According to r2SCAN+rVV10, Sr2Pd [C2/m, no. 12] has an unscreened plasma frequency along a of 2.70 eV, a plasma energy along the b direction of 2.48 eV, a ħω_p,c of 2.30 eV and a plasma frequency maximized over polarization directions of 2.87 eV.
According to r2SCAN+rVV10, Cs2TlMgBr6 [Fm-3m] has an unscreened plasma frequency along a of 1.61 eV, a plasma energy along the b direction of 1.61 eV, a ħω_p,c of 1.61 eV and a plasma frequency maximized over polarization directions of 1.61 eV.